Simulation summary

Task: estimate the PBE result for EuPbTe2 [R-3m, no. 166].
Answer: largest spin moment on one atom 6.637 μB

Task: estimate the optB88-vdW+U result for MnSbS3 [R-3] (-2.4% biaxial strain in the (0001) plane).
Answer: largest spin moment on one atom 3.568 μB